First-principles data

When the neutral Sn vacancy (V_Sn) (next to 3 Cu) in Cu1 Sn3 Sr3 (P1̄, no. 2) (28-atom cell) is calculated with HSE, the DOS within ~0.4 eV of E_F is 0.239 states/eV per atom.
We ran HSE on a Sc dopant on a Sr site (Sc_Sr) (site 3 of 4) in Ca3 Sr7 (C2/m, no. 12) (7.14% Sc) and found that its DOS within ~0.4 eV of E_F is 1.020 states/eV per atom.
We ran r²SCAN on a Mn dopant on a Sb site (Mn_Sb) in La1 Sb1 Te1 Y1 (R3m, no. 160) (1 in 7) and found that its DOS within ~0.4 eV of E_F is 0.477 states/eV per atom.
We ran GGA-PBEsol on Mg1 O8 V4 (Pm, no. 6) and found that its DOS within ~0.4 eV of E_F is 0.536 states/eV per atom and its highest spin moment of any atom is 1.315 μB.
We ran HSE on a Ga dopant on an In site (Ga_In) in In1 Pd7 (Fm3̄m, no. 225) (1 in 4) and found that its DOS within ~0.4 eV of E_F is 0.907 states/eV per atom.
When a neutral Ti antisite on the Mo site (Ti_Mo) in Mo1 Si4 Ti3 (Pm, no. 6) (32-atom cell) is calculated with GGA-PBEsol, the DOS within ~0.4 eV of E_F is 0.539 states/eV per atom.
When a Cl dopant on an O site (Cl_O) (site 1 of 2) in six-layer hexagonal BaRuO₃ (1 in 18) is calculated with OFR2, the DOS within ~0.4 eV of E_F is 0.694 states/eV per atom.
We ran HSE on Mo1 Nb1 Te8 W2 (P3m1, no. 156) and found that its DOS within ~0.4 eV of E_F is 0.238 states/eV per atom.
We ran OFR2 on the neutral W vacancy (V_W) (site 1 of 2) in Nb1 O8 Ti1 W2 (Pmmm, no. 47) (36-atom cell) and found that its DOS within ~0.4 eV of E_F is 0.380 states/eV per atom.
When a neutral Mn antisite on the Ge site (Mn_Ge) in Ge1 Mn3 (I4/mmm, no. 139) (32-atom cell) is calculated with WC, the DOS within ~0.4 eV of E_F is 0.752 states/eV per atom, the spin polarisation near the Fermi level is -28.80 %, the total spin moment m_s of the cell is 8.295 μB and the highest spin moment of any atom is 2.588 μB.
When Ca3Zn2Cd2 (Immm) is calculated with r²SCAN+D4, the DOS within ~0.4 eV of E_F is 0.619 states/eV per atom.
We ran r²SCAN on Fe1 Ru2 Ta1 (Fm3̄m, no. 225) (remark: doubtful: two programs disagree under PBEsol) and found that its DOS within ~0.4 eV of E_F is 0.401 states/eV per atom.
We ran LDA+SOC on Al4 Au2 Ca2 Pd1 Pt1 (Amm2, no. 38) and found that its DOS within ~0.4 eV of E_F is 0.472 states/eV per atom.
We ran optB88-vdW on Cl substituting for Se (site 2 of 4) in TaPt3Se8 (P-3m1) (1 in 24) and found that its DOS within ~0.4 eV of E_F is 0.358 states/eV per atom.
We ran PBEsol+D3 on Au6ZnCu (P4/mmm) and found that its DOS within ~0.4 eV of E_F is 0.297 states/eV per atom.
We ran HISS on a neutral Sn-on-Bi antisite in La6SnBi (P4/mmm) (32-atom cell) and found that its DOS within ~0.4 eV of E_F is 1.017 states/eV per atom.
We ran vdW-DF3-opt1 on the neutral Ba vacancy (V_Ba) in Ba1 Ni3 Zn2 (P6/mmm, no. 191) (36-atom cell) and found that its DOS within ~0.4 eV of E_F is 0.577 states/eV per atom.
We ran r²SCAN on Ta substituting for Sr in SrRh2B2 (Fddd) (1 in 8) and found that its DOS within ~0.4 eV of E_F is 0.336 states/eV per atom.
When Co1 Ir1 Zn6 (Pmm2, no. 25) is calculated with GGA-PBEsol, the DOS within ~0.4 eV of E_F is 0.431 states/eV per atom.
We ran r²SCAN+SOC on a Sn dopant on a Ti site (Sn_Ti) (site 2 of 4) in N2 Ti1 Zr1 (P4mm, no. 99) (25% Sn) and found that its DOS within ~0.4 eV of E_F is 0.377 states/eV per atom.
We ran GGA-PBEsol on Fe₂W Laves phase (remark: doubtful: the average over energy may be far from the value at the Fermi level itself, and can even change the other way) and found that its DOS within ~0.4 eV of E_F is 1.181 states/eV per atom and its spin polarisation near the Fermi level is 6.88 %.
We ran optPBE-vdW on Hf1 O8 Ta1 Ti1 Zr1 (P2, no. 3) and found that its DOS within ~0.4 eV of E_F is 0.309 states/eV per atom, its spin polarisation near the Fermi level is 67.24 % and its highest spin moment of any atom is 0.760 μB.
When Ti12Al4C7P (Pm) (close pair) is calculated with r²SCAN, the DOS within ~0.4 eV of E_F is 0.341 states/eV per atom and the pair binding energy (negative = bound) is -0.309 eV.
When a neutral Ru antisite on the W site (Ru_W) in Ge4 Ru3 W1 (R3, no. 146) (32-atom cell) is calculated with GGA-PBEsol, the DOS within ~0.4 eV of E_F is 0.619 states/eV per atom.
We ran r²SCAN+rVV10 on a Cd dopant on a Mg site (Cd_Mg) in Mg1 Pt3 (Cmmm, no. 65) (1 in 8) and found that its DOS within ~0.4 eV of E_F is 0.632 states/eV per atom.
When Pt1 Ru6 Ta5 (C2/m, no. 12) is calculated with rev-vdW-DF2, the DOS within ~0.4 eV of E_F is 0.620 states/eV per atom.
When Ga1 Si1 Te4 (I4̄, no. 82) is calculated with r²SCAN, the DOS within ~0.4 eV of E_F is 0.620 states/eV per atom.
When an Ag dopant on a Pd site (Ag_Pd) (4-fold site) in Ba2 Pd3 Sb4 Y1 (C222, no. 21) (1 in 9) is calculated with r²SCAN, the DOS within ~0.4 eV of E_F is 0.295 states/eV per atom.
We ran r²SCAN on Ti4InGeC2 (P-6m2) and found that its DOS within ~0.4 eV of E_F is 0.382 states/eV per atom.
We ran vdW-DF-cx on Si7C4Ge3 (P1) and found that its DOS within ~0.4 eV of E_F is 0.100 states/eV per atom.
We ran GGA-PBEsol on Ag1 Au3 Sr2 (Cm, no. 8) and found that its DOS within ~0.4 eV of E_F is 0.324 states/eV per atom.
We ran HSE on Ti substituting for Ta (3-fold site) in Ta3AlC2 (P63/mmc) (1 in 24) and found that its DOS within ~0.4 eV of E_F is 0.181 states/eV per atom.